Calculated properties

| Crystal | Symmetry | Theory | Result |
|---|---|---|---|
| Sr3Ta6Si4O26 | P-62m | r2SCAN + spin-orbit coupling | spin-orbit-induced spin splitting in the valence band 0.00 meV; conduction-electron spin splitting 0.00 meV |
| InSnAsSe | P3m1 | r2SCAN + spin-orbit coupling | spin-orbit-induced spin splitting in the valence band 100 meV; conduction-electron spin splitting 31 meV; conduction-band spin-splitting constant α 0.64 eV Å |
| C12H17ClO3 | No. 2 | r2SCAN + spin-orbit coupling | spin-orbit-induced spin splitting in the valence band 0.00 meV; k-linear spin-splitting coefficient of the valence band 0.00 eV Å; conduction-electron spin splitting 0.00 meV; conduction-band spin-splitting constant α 0.00 eV Å |
| LiBaYS3 | Cmcm | r2SCAN + spin-orbit coupling | spin-orbit-induced spin splitting in the valence band 0.00 meV; k-linear spin-splitting coefficient of the valence band 0.00 eV Å; conduction-electron spin splitting 0.00 meV; conduction-band spin-splitting constant α 0.00 eV Å |
| Ba3SrSn4O12 | Pmmm | r2SCAN + spin-orbit coupling | spin-orbit-induced spin splitting in the valence band 0.00 meV; k-linear spin-splitting coefficient of the valence band 0.00 eV Å; conduction-electron spin splitting 0.00 meV; conduction-band spin-splitting constant α 0.00 eV Å |
| Ba4As2O | No. 107 | r2SCAN + spin-orbit coupling | spin-orbit-induced spin splitting in the valence band 0.00 meV; conduction-electron spin splitting 0.00 meV |
| Li4PdGeO6 | No. 5 | r2SCAN + spin-orbit coupling | spin-orbit-induced spin splitting in the valence band 12 meV; k-linear spin-splitting coefficient of the valence band 0.08 eV Å; conduction-electron spin splitting 7 meV |
| Cs2Sn2Se3 | No. 2 | r2SCAN + spin-orbit coupling | spin-orbit-induced spin splitting in the valence band 0.00 meV; k-linear spin-splitting coefficient of the valence band 0.00 eV Å; conduction-electron spin splitting 0.00 meV; conduction-band spin-splitting constant α 0.00 eV Å |
| CsLaSe4 | P4/nbm | r2SCAN + spin-orbit coupling | spin-orbit-induced spin splitting in the valence band 0.00 meV; k-linear spin-splitting coefficient of the valence band 0.00 eV Å; conduction-electron spin splitting 0.00 meV; conduction-band spin-splitting constant α 0.00 eV Å |
| triclinic BiTaO4 | - | r2SCAN + spin-orbit coupling | spin-orbit-induced spin splitting in the valence band 0.00 meV; k-linear spin-splitting coefficient of the valence band 0.00 eV Å; conduction-electron spin splitting 0.00 meV; conduction-band spin-splitting constant α 0.00 eV Å |
| Si2HI | No. 4 | r2SCAN + spin-orbit coupling | spin-orbit-induced spin splitting in the valence band 5 meV; k-linear spin-splitting coefficient of the valence band 0.14 eV Å; conduction-electron spin splitting 0.00 meV |
| BiS2 | No. 4 | r2SCAN + spin-orbit coupling | spin-orbit-induced spin splitting in the valence band 26 meV; conduction-electron spin splitting 120 meV; conduction-band spin-splitting constant α 0.66 eV Å |
| C9H12N6OS | P-1 | r2SCAN + spin-orbit coupling | spin-orbit-induced spin splitting in the valence band 0.00 meV; k-linear spin-splitting coefficient of the valence band 0.00 eV Å; conduction-electron spin splitting 0.00 meV; conduction-band spin-splitting constant α 0.00 eV Å |
| AuScSe2 | No. 166 | r2SCAN + spin-orbit coupling | spin-orbit-induced spin splitting in the valence band 0.00 meV; k-linear spin-splitting coefficient of the valence band 0.00 eV Å; conduction-electron spin splitting 0.00 meV; conduction-band spin-splitting constant α 0.00 eV Å |
| C12H24CdN10O10 | P-1 | r2SCAN + spin-orbit coupling | spin-orbit-induced spin splitting in the valence band 0.00 meV; k-linear spin-splitting coefficient of the valence band 0.00 eV Å; conduction-electron spin splitting 0.00 meV; conduction-band spin-splitting constant α 0.00 eV Å |
| La3SiN4F | No. 62 | r2SCAN + spin-orbit coupling | spin-orbit-induced spin splitting in the valence band 0.00 meV; k-linear spin-splitting coefficient of the valence band 0.00 eV Å; conduction-electron spin splitting 0.00 meV; conduction-band spin-splitting constant α 0.00 eV Å |
| Rb2TiI2Cl4 | No. 139 | r2SCAN + spin-orbit coupling | spin-orbit-induced spin splitting in the valence band 0.00 meV; k-linear spin-splitting coefficient of the valence band 0.00 eV Å; conduction-electron spin splitting 0.00 meV; conduction-band spin-splitting constant α 0.00 eV Å |
| NaTh2P3 | No. 71 | r2SCAN + spin-orbit coupling | spin-orbit-induced spin splitting in the valence band 0.00 meV; k-linear spin-splitting coefficient of the valence band 0.00 eV Å; conduction-electron spin splitting 0.00 meV; conduction-band spin-splitting constant α 0.00 eV Å |
| BaHgS2 | No. 26 | r2SCAN + spin-orbit coupling | spin-orbit-induced spin splitting in the valence band 8 meV; conduction-electron spin splitting 0.00 meV |
| C11H13N2O2PS | No. 2 | r2SCAN + spin-orbit coupling | spin-orbit-induced spin splitting in the valence band 0.00 meV; k-linear spin-splitting coefficient of the valence band 0.00 eV Å; conduction-electron spin splitting 0.00 meV; conduction-band spin-splitting constant α 0.00 eV Å |
| CsAuSe3 | No. 15 | r2SCAN + spin-orbit coupling | spin-orbit-induced spin splitting in the valence band 0.00 meV; k-linear spin-splitting coefficient of the valence band 0.00 eV Å; conduction-electron spin splitting 0.00 meV; conduction-band spin-splitting constant α 0.00 eV Å |
| A-type La2O3 | - | r2SCAN + spin-orbit coupling | spin-orbit-induced spin splitting in the valence band 0.00 meV; k-linear spin-splitting coefficient of the valence band 0.00 eV Å; conduction-electron spin splitting 0.00 meV; conduction-band spin-splitting constant α 0.00 eV Å |
| Ba5SnS6 | No. 12 | r2SCAN + spin-orbit coupling | spin-orbit-induced spin splitting in the valence band 0.00 meV; k-linear spin-splitting coefficient of the valence band 0.00 eV Å; conduction-electron spin splitting 0.00 meV; conduction-band spin-splitting constant α 0.00 eV Å |
| Ti2NiPdGe2 | No. 6 | r2SCAN + spin-orbit coupling | spin-orbit-induced spin splitting in the valence band 0.00 meV; conduction-electron spin splitting 0.00 meV |
| CsRb2K2ReO6 | No. 12 | r2SCAN + spin-orbit coupling | spin-orbit-induced spin splitting in the valence band 0.00 meV; k-linear spin-splitting coefficient of the valence band 0.00 eV Å; conduction-electron spin splitting 0.00 meV; conduction-band spin-splitting constant α 0.00 eV Å |
| Cs2SnBr5F | No. 107 | r2SCAN + spin-orbit coupling | spin-orbit-induced spin splitting in the valence band 0.00 meV; conduction-electron spin splitting 0.00 meV |
| C26H37ClO6SSi | No. 1 | r2SCAN + spin-orbit coupling | spin-orbit-induced spin splitting in the valence band 0.00 meV; conduction-electron spin splitting 0.00 meV |
| C10H8O5 | No. 2 | r2SCAN + spin-orbit coupling | spin-orbit-induced spin splitting in the valence band 0.00 meV; k-linear spin-splitting coefficient of the valence band 0.00 eV Å; conduction-electron spin splitting 0.00 meV; conduction-band spin-splitting constant α 0.00 eV Å |
| SnAt2 | No. 186 | r2SCAN + spin-orbit coupling | spin-orbit-induced spin splitting in the valence band 4 meV; k-linear spin-splitting coefficient of the valence band 0.26 eV Å; conduction-electron spin splitting 2 meV; conduction-band spin-splitting constant α 0.24 eV Å |
| Ba3Si2P4 | C2/c | r2SCAN + spin-orbit coupling | spin-orbit-induced spin splitting in the valence band 0.00 meV; k-linear spin-splitting coefficient of the valence band 0.00 eV Å; conduction-electron spin splitting 0.00 meV; conduction-band spin-splitting constant α 0.00 eV Å |
| MgGa2Se4 | No. 82 | r2SCAN + spin-orbit coupling | spin-orbit-induced spin splitting in the valence band 32 meV; k-linear spin-splitting coefficient of the valence band 0.25 eV Å; conduction-electron spin splitting 0.00 meV |
| Li4TeS | No. 123 | r2SCAN + spin-orbit coupling | spin-orbit-induced spin splitting in the valence band 0.00 meV; k-linear spin-splitting coefficient of the valence band 0.00 eV Å; conduction-electron spin splitting 0.00 meV; conduction-band spin-splitting constant α 0.00 eV Å |